First-principles data

* Co2Pt2Ni3 (C2/m): v2-sregTM N(E) within ~0.4 eV of E_F 1.104 states/eV per atom, spin polarisation near the Fermi level -67.90 %, largest on-site spin moment 1.848 Bohr magnetons
* NbW3CoNi3Ge4 (Pm): hybrid DFT (HSE06) N(E) within ~0.4 eV of E_F 0.346 states/eV per atom, energy relative to the composition-weighted average of NbW3Ni4Ge4 and NbW3Co4Ge4 in their Pm forms 11.07 meV atom⁻¹